When a neutral Au vacancy defect in tetragonal Ba-Ca-Mg-Au compound BaCaMgAu2 in No. 119 (25-atom cell, from the pure elements) is calculated with OFR2 (remark: doubtful: it includes the strain energy of another functional's geometry), the formation energy is 1.64 eV.